Computed values

| formula | system | theory | remark | shortest axis of the pseudocubic unit cell [Å] | intermediate pseudocubic lattice parameter [Å] | max(apc, bpc, cpc) [Å] |
|---|---|---|---|---|---|---|
| monoclinic (P21/c) Hf0.5Zr0.5O2 with Ca on 6.25% of the cation sites and compensating vacancies on 3.12% of the O sites | clamped to the polar phase's (001) plane at -2% biaxial strain, in its own lowest orientation, one quasi-random Hf15Zr15Ca2O62 cell | r²SCAN+rVV10 | not checked against measurements | 4.944 | 5.152 | 5.368 |
| tetragonal (P42/nmc) ZrO2:Ba with Ba at a cation-site fraction of 3.12% and compensating V_O at an O-site fraction of 1.56% | lattice-matched to the polar phase's (001) plane under -1% biaxial strain, own minimum-energy orientation, cation disorder from a single Zr31BaO63 SQS | r2SCAN | not checked against measurements | 5.024 | 5.146 | 5.255 |
| tetragonal (P42/nmc) HfO2 with Al on 6.25% of the cation sites and Ta on 6.25% of the cation sites | stress-free, one quasi-random Hf28Al2Ta2O64 cell | r2SCAN | not checked against measurements; the tetragonal cell is distorted, and is tetragonal only on average | 5.042 | 5.082 | 5.245 |
| tetragonal (P42/nmc) ZrO2:Er with Er at a cation-site fraction of 6.25% and compensating V_O at an O-site fraction of 1.56% | σ = 0, single SQS configuration, Zr30Er2O63 | r²SCAN+rVV10 | not checked against measurements | 5.096 | 5.101 | 5.180 |
| tetragonal (P42/nmc) HfO2 with Eu on 12.5% of the cation sites and compensating vacancies on 3.12% of the O sites | stress-free, one quasi-random Hf28Eu4O62 cell | LDA | not checked against measurements; the tetragonal cell is distorted, and is tetragonal only on average | 5.073 | 5.075 | 5.080 |
| monoclinic Hf0.5Zr0.5O2 (P21/c) alloyed with Gd and Ta at 3.12% and 3.12% of the metal sites, respectively | σ = 0, single SQS configuration, Hf15Zr15GdTaO64 | r2SCAN | not checked against measurements | 5.141 | 5.210 | 5.316 |
| Mg-doped monoclinic ZrO2 (P21/c) with Mg on 3.12% of cation sites and charge-compensating vacancies on 1.56% of O sites | lattice-matched to the polar phase's (111) plane under -1% biaxial strain, own minimum-energy orientation, cation disorder from a single Zr31MgO63 SQS | PBEsol | not checked against measurements; the monoclinic phase is strongly distorted | 5.078 | 5.159 | 5.345 |
| undoped tetragonal Hf0.5Zr0.5O2 (P42/nmc) with charge-uncompensated vacancies on 3.12% of O sites | σ = 0, single SQS configuration, Hf16Zr16O62 | HSE06 | not checked against measurements | 5.061 | 5.061 | 5.183 |